First-principles data

## LaCo2Zn3 (#191)
PBE results
calculated density: 7.64 g/cm³
signed distance to the hull of all other phases (positive above): 66 meV/atom
cohesive energy: 3.10 eV/atom
DOS at EF: 1.07 per eV per atom

## Ra2MnNbO6 (#139)
r2SCAN+U+rVV10 results
calculated density: 8.29 g/cm³
signed distance to the hull of all other phases (positive above): 23 meV/atom

## Cs2AgTaS4 (#70)
PBE results
calculated density: 4.10 g/cm³
cohesive energy: 4.15 eV/atom

## KFeCl4 (#1)
r2SCAN+U+rVV10 results
calculated density: 2.33 g/cm³

## SbPO3F4 (P3m1)
r2SCAN+D4 results
calculated density: 3.81 g/cm³
signed distance to the hull of all other phases (positive above): 37 meV/atom

## VO (#59)
r2SCAN+U+rVV10 results
calculated density: 5.61 g/cm³
signed distance to the hull of all other phases (positive above): -32 meV/atom
lab value: VO (Fm-3m): density 5.758 g/cm³

## BaAu6As2 (P4/mmm)
r2SCAN results
calculated density: 12.92 g/cm³
signed distance to the hull of all other phases (positive above): 65 meV/atom
cohesive energy: 3.46 eV/atom
DOS at EF: 0.31 per eV per atom

## MnAl (#123), spin polarisation off
r2SCAN results
calculated density: 5.62 g/cm³
cohesive energy: 3.24 eV/atom
DOS at EF: 1.608 per eV per atom
lab value: MnAl (τ (L1_0), P4/mmm): density 5.2 g/cm³

## MoRhGeAs (#11)
r2SCAN results
calculated density: 9.12 g/cm³
cohesive energy: 4.75 eV/atom
DOS at EF: 0.446 per eV per atom

## Rb2Ba4Si2O9 (#12)
r2SCAN results
calculated density: 5.19 g/cm³
cohesive energy: 5.49 eV/atom

## LuCu3S4 (R3m)
r2SCAN results
calculated density: 5.69 g/cm³
cohesive energy: 4.27 eV/atom
DOS at EF: 0.356 per eV per atom

## epsilon-FeO(OH)
r2SCAN+U results
calculated density: 4.44 g/cm³
signed distance to the hull of all other phases (positive above): 9 meV/atom
lab value: FeO(OH) (goethite, Pnma): density 4.28 g/cm³ (specific gravity)

## NbS (#62), spin polarisation off
r2SCAN results
calculated density: 6.47 g/cm³
cohesive energy: 5.80 eV/atom
DOS at EF: 0.66 per eV per atom

## Li2LaNi2 (I4/mmm)
r2SCAN+rVV10 results
calculated density: 5.12 g/cm³
signed distance to the hull of all other phases (positive above): 146 meV/atom
cohesive energy: 3.48 eV/atom
DOS at EF: 0.52 per eV per atom

## MnCu4P2 (P42/mnm)
r2SCAN+rVV10 results
calculated density: 6.66 g/cm³
signed distance to the hull of all other phases (positive above): 56 meV/atom
cohesive energy: 4.03 eV/atom
DOS at EF: 0.14 per eV per atom

## CsAuI2 (#141)
r2SCAN results
calculated density: 5.05 g/cm³
signed distance to the hull of all other phases (positive above): 116 meV/atom
cohesive energy: 2.50 eV/atom

## RbBF4 (#141)
r2SCAN results
calculated density: 3.22 g/cm³
signed distance to the hull of all other phases (positive above): -287 meV/atom
cohesive energy: 4.96 eV/atom

## NiF3 (#14)
r2SCAN+U results
calculated density: 4.35 g/cm³

## VCo5Pt2 (#38)
r2SCAN results
calculated density: 12.48 g/cm³
signed distance to the hull of all other phases (positive above): 35 meV/atom
cohesive energy: 5.15 eV/atom
DOS at EF: 0.46 per eV per atom

## Sr3NiH2O3 (#123)
r2SCAN results
calculated density: 5.20 g/cm³
signed distance to the hull of all other phases (positive above): 20 meV/atom
cohesive energy: 4.57 eV/atom

## LiCo2InS4 (#164)
r2SCAN+rVV10 results
calculated density: 4.15 g/cm³
signed distance to the hull of all other phases (positive above): 56 meV/atom
cohesive energy: 4.07 eV/atom

## NpPtSn (#216)
r2SCAN+rVV10 results
calculated density: 12.37 g/cm³
cohesive energy: 5.64 eV/atom
DOS at EF: 1.272 per eV per atom

## RbCd4P3 (P4/mmm)
r2SCAN+rVV10 results
calculated density: 5.24 g/cm³
signed distance to the hull of all other phases (positive above): 24 meV/atom
cohesive energy: 2.36 eV/atom

## Co2Zn2GaAl3 (#12)
PBE results
calculated density: 5.40 g/cm³
signed distance to the hull of all other phases (positive above): 32 meV/atom
cohesive energy: 3.45 eV/atom
DOS at EF: 0.24 per eV per atom